{"formula": "B1 In1 Sc3", "sg": "R-3m", "case": "Ga-for-B substitution (Ga_B), site fraction 1/7", "xc": "r2SCAN meta-GGA", "energy of substitution [eV]": 1.40}
{"formula": "Ti", "sg": "Fm-3m", "case": "(001) surface, 14.2 Å film", "xc": "revPBE", "WF [eV]": 3.87, "experiment": "Ti (hcp, P63/mmc): work function = 4.33 eV"}